DFT results

Compound, Space group, System, Theory, Remark, Result
Ru(Me-amd)2(CO)2 adsorbed on Al-terminated RuAl(100), -, "Me-amd: N,N'-dimethylacetamidinate", detailed balance with unit sticking on optB88-vdW//rev-vdW-DF2, the same calculation in rev-vdW-DF2 missed its lab check on binding energies, log₁₀ of the desorption rate coefficient in s⁻¹ at 300 °C 0.8
"tetragonal Hf0.5Zr0.5O2:Ga,P (P42/nmc, 3.12% Ga and 3.12% P relative to all cations)", -, "stress-free, one quasi-random Hf15Zr15GaPO64 cell", r2SCAN+rVV10, -, "mean Ga charge state from Bader partitioning, positive for electron loss 2.00 e; mean Hf charge state from Bader partitioning, positive for electron loss 2.74 e; mean Zr charge state from Bader partitioning, positive for electron loss 2.70 e; mean P charge state from Bader partitioning, positive for electron loss 3.86 e; mean O charge state from Bader partitioning, positive for electron loss -1.37 e"
dissociation of adsorbed SiI3CH3 into adsorbed SiI2CH3 and I on Mo(110), -, -, optB88-vdW//rev-vdW-DF2, "the same calculation in rev-vdW-DF2 missed its lab check; it probably has a faster way to split; no saddle, as the path falls straight to the products; a reactant or product has no intact minimum; further bonds break past the saddle", energy of the highest point on the proposed path relative to the gas-phase reactant -1.13 eV
cation-codoped polar orthorhombic ZrO2 containing Si (3.12% of cation sites) and Sn (3.12% of cation sites), -, "stress-free, one quasi-random Zr30SiSnO64 cell", r2SCAN+rVV10, not checked against measurements, mean electronic dielectric constant 4.98
gas-phase dissociative ionization e⁻ + V(vinyl)4 → V(vinyl)3 + C2H3⁺ + 2 e⁻, -, -, PBE0-D3(BJ)//ωB97X-D3(BJ), not checked against measurements, thermodynamic energy threshold E_thr at 0 K 10.86 eV
Al2SiO5/GaN(0001) stack, -, O atom (bonded to 1 Si at 1.67 Å and 2 Al at 1.76 to 1.79 Å; 3.1 Å from the defect's centre; 2.3 Å into the amorphous Al2SiO5 from the interface at the Ga face (0001) of GaN) at a Ga dangling bond (backed by three N) with added Cl (charge 0; 0.1 Å into the GaN from the interface at the Ga face (0001) of GaN) in a stack, DFT-HSE06, one small model of the interface; includes a wider rearrangement of the stack, ground-state intrinsic atomic orbital (IAO) charge on the oxygen atom -0.91 e
monoclinic ZrO2, "P21/c, #14", "nitrogen-on-oxygen substitution next to a silicon-on-zirconium substitution, charge 0, spin 1/2, on the O site with 4 Zr at a mean 2.21 Å, about C1 symmetry, nucleus: O with 3 Zr at 2.07 to 2.17 Å, 2.41 Å from the atom with the most spin", r2SCAN on HSE06 geometries, this charge is never the stable one, electric quadrupole interaction constant eQV_zz/h of O-17 -1.08 MHz; net spin within the atom's Voronoi cell 0.145 electrons
cubic ZnTe, "F-43m, #216", "antimony-on-zinc substitution, charge +1, no free-carrier scattering, 1e20 defects/cm³", r2SCAN + T-matrix and Boltzmann transport, this method missed its lab check on dopants that give free carriers; the defect's scattering is probably a little low, lattice thermal conductivity κ_L at 300 K for a boundary mean free path of 20 nm 2.30 W/m·K; lattice thermal conductivity κ_L at 300 K for a boundary mean free path of 100 nm 4.00 W/m·K; lattice thermal conductivity κ_L at 300 K for a boundary mean free path of 1000 nm 5.90 W/m·K
2H-WSe2, -, "chlorine-on-selenium substitution next to a molybdenum-on-tungsten substitution, 2H polytype, at the measured lattice, charge +1, Cs symmetry", DFT-r2SCAN, -, average distance between the defect Cl atom and 2 neighboring W atoms 2.463 Å; total spin moment m_spin 0 μB
cubic AlAs, -, "beryllium-on-aluminum substitution next to hydrogen at an interstitial site, charge 0, C3v symmetry, local vibrational mode: the 3rd highest of 5, a bend or wag of H across its bonds to As and Be, 2-fold degenerate", DFT-r2SCAN, may lie within the host's longitudinal optical band, "harm. freq. 424 cm⁻¹; harmonic mode frequency ω (64-site supercell, Brillouin zone sampled at one point) 416 cm⁻¹"
otherwise clean GaP(110), -, "reaction C2H5* + H* → C2H6(g) (recombinative desorption) at two top atoms that face each other across a trough (Ga-C2H5 and P-H), 1.25 nm² cell", transition-state theory on r2SCAN+rVV10, this method missed its lab check on barriers, log10 of the first-order rate constant for barrier crossing in 1/s at 400 °C 4.5; log10 of the first-order rate constant for barrier crossing in 1/s at 550 °C 6.0; log10 of the first-order rate constant for barrier crossing in 1/s at 700 °C 7.1
bilayer of GaSe-type GaInSe2 (Se-In-Ga-Se from the bottom) on SnSe2 in AbC BaaB stacking, -, "sites lettered from the bottom, anions in capitals, strained to a common lattice", rev-vdW-DF2, not checked against measurements; sensitive to the choice of valence shells, energy relative to AbC AccA stacking 10.81 meV per unit cell; interlayer distance between facing atomic planes 3.064 Å
baddeleyite-type HfO2, -, "lanthanum-on-hafnium substitution next to a tin-on-hafnium substitution, charge -1", DFT-r2SCAN, such values missed their lab check, "O 1s binding energy shift from the defect-free crystal in the initial-state approximation, for one atom 3.2 Å from the defect centre (lower value of 2 site types at this distance) -0.59 eV; initial-state O 1s core-level binding energy shift relative to the pristine crystal for an atom 3.2 Å from the defect center (higher value of 2 inequivalent site types at that distance) -0.52 eV; O 1s binding energy shift relative to defect-free bulk in the initial-state approximation (single atom 3.3 Å from the defect centre) -0.87 eV; O 1s binding energy shift relative to defect-free bulk in the initial-state approximation (single atom 3.5 Å from the defect centre) 0.15 eV; O 1s binding energy shift relative to defect-free bulk in the initial-state approximation (single atom 3.9 Å from the defect centre) 0.18 eV; O 1s binding energy shift relative to defect-free bulk in the initial-state approximation (single atom 4.0 Å from the defect centre) -0.42 eV"
Au on Zr's site in amorphous Ru50Zr50, -, mean over sites, PBEsol on r2SCAN geometries, not checked against measurements; a learned potential made the glass; some hops end in hardly any well; only 1 site gave a value; sites were chosen for an easy hop of the host's atom, hopping barrier to a neighbouring vacant Zr site 0.53 eV
hexagonal NbN, "P-6m2, #187", interstitial tantalum diffusion, optB86b-vdW on r2SCAN geometries, "not checked against measurements; the whole cell distorts, so it may depend on the cell's size; a lower path may be missing", "migration energy along [001] 2.65 eV; E_m (3D) 2.69 eV; transition-state solution energy of Ta, highest saddle, vs. elemental bulk Ta 13.89 eV"
rutile TiO2, P42/mnm, "Al on Ti's site next to Mg on Ti's site, charge 0, spin 1/2, about C1 symmetry, nucleus: O with 3 Ti at 1.92 to 2.03 Å, 2.98 Å from the atom with the most spin", DFT-HSE06, "a lower, rearranged state exists", a_iso(¹⁷O) -4.02 MHz; ¹⁷O anisotropic hfi parameter (A∥ − a)/2 -5.00 MHz; electric quadrupole interaction constant eQV_zz/h of O-17 1.87 MHz; η_EFG 0.65; net spin within the atom's Voronoi cell 0.027 electrons; s-projected spin magnetization within the atom's PAW sphere 0.001 electrons
cubic Al3Sc, "Pm-3m, #221", "L12 structure, under a constant hydrostatic pressure of 8 GPa, in shear on (111) along [11-2], other stresses relaxed, stress and strain counted from the hydrostatic state", DFT-r2SCAN, not checked against measurements, ideal shear strength (first maximum of the true stress) 9.07 GPa; engineering shear strain γ at the ideal shear strength 19.5 %
gaseous Ti(SiMe3)(OMe)3, -, name: trimethoxo(trimethylsilyl)titanium, ωB97X-D3(BJ), -, zero-point energy 6.461 eV
amorphous In2O3, -, "O atom (neighbours In at 2.00 Å (which has 5 O), In at 2.07 Å (5 O), In at 2.12 Å (5 O)), defect-free, quenched sample 5", DFT-r2SCAN, not checked against measurements; a learned potential made the glass, initial-state O 1s core-level shift (CLS) from the mean O binding energy in the defect-free film -0.20 eV
gas-phase abstraction Cu(P(CH3)3)Cp + OH → Cu(P(CH2)(CH3)2)Cp + H2O, -, -, ωB97X-D3(BJ), -, "Hirshfeld atomic charge of copper in product 1 0.28 e; O-H distance (new bond, second product) 0.96 Å; Mayer bond order of the second product's new oxygen–hydrogen bond 1.00; q(O) (Hirshfeld, second product) -0.33 e"
vacant N site near the interface of Si3N4 on both polar faces of GaN, -, "1.2 Å into the amorphous Si3N4 from interface 1, the Ga face, (0001), of GaN against Si3N4", DFT-HSE06, one site in one model; shallow levels aren't counted, charge state with minimum formation energy at the GaN VBM 3 e; stable charge state at the CBM of GaN -1 e
an O vacancy near the interface of Si2N2O on Si(001), -, "0.3 Å into the amorphous Si2N2O from interface 1, at a site bonded to 2 Si", HISS, one site in one model; a metastable level in HSE06; the carrier is trapped on other atoms nearby; not converged with the cell's size; the same calculation in HSE06 missed its lab check, thermodynamic transition level ε(+2/+1) relative to the Si valence band maximum 0.51 eV
Ti, P63/mmc, "S migration by the interstitial mechanism, in the fastest direction, within the (001) plane, under 1 bar each of H2S and H2, as if the solution stayed dilute and no compound formed", r2SCAN+rVV10 + harmonic transition-state theory on rescaled r2SCAN geometries and vibrations, "not checked against measurements; beyond the dilute limit, so only a formal value", log10 permeability in atoms/(m·s) at 100 °C 31.8; log10 permeability in atoms/(m·s) at 400 °C 26.6; log10 permeability in atoms/(m·s) at 800 °C 24.3
O vacancy with added Cl near the amorphous HfO2/amorphous SiO2 interface, -, 2.7 Å into the amorphous HfO2 from interface 1, DFT-HSE06, one site in one model, "net spin magnetic moment in charge state +2 1 μB; nearest-neighbour distance of the Cl atom (Cl–Hf), q = +2 2.533 Å; IAO partial charge on Cl (charge state +2) -0.15 e; highest Hirshfeld atomic spin density, on O, q = +2 0.66 μB"